First-principles data

## trigonal IrZrY (space group P31m, No. 157)
HLE17 results
mean density of states in a window of roughly ±0.4 eV centred on EF: 1.001 states/eV per atom

## tetragonal Al9Cu2Ir (space group P4/mmm, No. 123)
DFT (LDA) results
mean density of states in a window of roughly ±0.4 eV centred on EF: 0.332 states/eV per atom

## orthorhombic SnRu6Hf5 (space group Immm, No. 71), Sc_Hf (site 2 of 3), 20% Sc doping
DFT-PBEsol results
mean density of states in a window of roughly ±0.4 eV centred on EF: 0.304 states/eV per atom

## monoclinic Nb2NiS6 (space group C2/m, No. 12), v_S[0] (next to 2 Nb and 1 Ni), calculated in a cell of 27 atoms
DFT-r2SCAN results
mean density of states in a window of roughly ±0.4 eV centred on EF: 0.249 states/eV per atom

## Ir5RhAl6 (space group Cmmm), neutral Rh-on-Ir antisite (site 2 of 3), 36-atom cell
r²SCAN+SOC results
mean density of states in a window of roughly ±0.4 eV centred on EF: 0.273 states/eV per atom

## orthorhombic AgAu (space group Imma, No. 74)
DFT-r2SCAN results
mean density of states in a window of roughly ±0.4 eV centred on EF: 0.259 states/eV per atom

## trigonal HgRbCsF6 (space group P3m1, No. 156), Cs_i[0], calculated in a cell of 27 atoms
DFT-r2SCAN results
mean density of states in a window of roughly ±0.4 eV centred on EF: 0.564 states/eV per atom

## YRh4Si2 (space group P42/mnm), Ga substituting for Si, 1 in 8
r²SCAN+SOC results
mean density of states in a window of roughly ±0.4 eV centred on EF: 0.619 states/eV per atom

## MnAlSi (space group P4/nmm)
DFT-PBEsol results
mean density of states in a window of roughly ±0.4 eV centred on EF: 0.540 states/eV per atom
degree of spin polarisation around EF: -42.04 %
maximum site-projected spin moment: 1.573 Bohr magnetons

## Si7C4Ge3 (space group P1), P substituting for C (site 1 of 4), 1 in 8
DFT-PBEsol results
mean density of states in a window of roughly ±0.4 eV centred on EF: 0.190 states/eV per atom

## Sb3Te2 (space group R-3m), neutral Sb vacancy (6-fold site), 65-atom cell
DFT-r2SCAN results
mean density of states in a window of roughly ±0.4 eV centred on EF: 0.553 states/eV per atom

## B8 aluminum arsenide, Al-site Bi, 6.25% Bi substitution
DFT-r2SCAN results
mean density of states in a window of roughly ±0.4 eV centred on EF: 0.193 states/eV per atom